Computed values

[PBEsol on HSE06 geometries] diamond cubic Si, vacancy, charge +1, spin 1/2, about D2d symmetry, nucleus: Si with 4 Si at 2.35 to 2.39 Å, 3.9 Å from the atom with the most spin, mean of 8 alike (remark: the ground state is unsure; may not be the lowest state of this charge; not fully relaxed; not the lowest state that a search found): net spin on the atom (in its Voronoi cell) = 0.014 electrons
[hybrid DFT (HSE06)] monoclinic HfO₂ [P2₁/c, monoclinic], F replacing O adjacent to an O vacancy defect, charge -2, spin 1/2, on the O site with 4 Hf at a mean 2.20 Å and the O site with 3 Hf at a mean 2.08 Å, about C1 symmetry, nucleus: Hf with 6 O at 2.06 to 2.27 Å, 3.3 Å from the atom with the most spin: net spin on the atom (in its Voronoi cell) = 0.079 electrons, net p spin on the atom (in its PAW sphere) = 0.001 electrons, net d spin on the atom (in its PAW sphere) = 0.063 electrons
[r2SCAN on HSE06 geometries] α-quartz SiO2 [P3221], Sb on Si's site, charge 0, spin 1/2, about C1 symmetry, nucleus: O with 1 Si at 1.63 Å and 1 Sb at 1.99 Å, 1.99 Å from the atom with the most spin: net spin on the atom (in its Voronoi cell) = 0.242 electrons
[PBEsol on HSE06 geometries] 4H-SiC [P63mc], Cr on Si's site, 4H polytype, charge +1, spin 1/2, on the hexagonal site of Si, about C1 symmetry, nucleus: Si with 4 C at 1.87 to 1.91 Å, 3.1 Å from the atom with the most spin, the higher in isotropic coupling's size of 2 such: net spin on the atom (in its Voronoi cell) = 0.011 electrons